r2SCAN on r2SCAN+rVV10 geometries gives an O atom (bonded to O, and to O of the surface) of intact adsorbed O3 on bare monoclinic ZrO2(-111) (coverage 0.75 per nm²) a Bader charge on O in the ground state of 0.00 e.
TASK on r2SCAN geometries predicts that Fd-3m diamond containing 2.8×10²¹ cm⁻³ of substitutional As (1.56% of all C sites) (regularly spaced neutral dopants, constrained to the pristine r2SCAN cell, no SO coupling) (remark: not checked against measurements) has an EF − E_CBM of the pure host at equal electron concentration with a homogeneous compensating background charge of 0.440 eV.
r2SCAN on HSE06 geometries predicts that a N substitutional on O neighboring H in an interstitial position in polar orthorhombic hafnium oxide (Pca2_1, #29) (charge +1, spin 1/2, on the O site with 3 Hf at a mean 2.10 Å, about C1 symmetry, nucleus: Hf with 6 O at 2.03 to 2.25 Å and 1 N at 2.22 Å, 2.22 Å from the atom with the most spin) (remark: this charge is never the stable one; the electron may be partly the host's own; the isotropic part lacks core polarization) has an isotropic hyperfine coupling constant of ¹⁷⁷Hf of -8.34 MHz and a ¹⁷⁷Hf dipolar HFC A_dip (A∥ = A_iso + 2A_dip) of 0.76 MHz.
PBEsol ΔSCF on r2SCAN+rVV10 geometries gives a C atom (in C6H18N3O3Ti; bonded to 3 H and N; one of 5 alike) of the adsorbed product of the step O-Ti(NMe2)3* + O3 → O-Ti(NMe2)2(NMeCH2-OOOH)* (earlier: Ti(NMe2)4 binds at O-H and loses NMe2 as HNMe2) on surface-hydroxylated anatase TiO2(001) (4.7 OH_t/nm²) (adsorption density 0.78 nm⁻²) (remark: not checked against measurements; the real surface's full reconstruction is left out; the product may have lower forms) a C 1s binding energy shift with respect to C bonded to 3 H and N in gaseous tetrakis(dimethylamido)titanium, average of 8 such atoms of 0.12 eV.